Formula  Case  Method  Remark  Germanium character of the conduction band edge [%]  Spin splitting at the bottom of the conduction band (E_minority − E_majority) [eV]
InAlP2 (P-4m2) with 1.56% Ge substitution for P (3.4×10²⁰ cm⁻³)  ordered alloy, periodic array of neutral dopants, at the undoped r2SCAN lattice, no spin-orbit coupling  TASK on r2SCAN geometries  not checked against measurements  0.4  0.006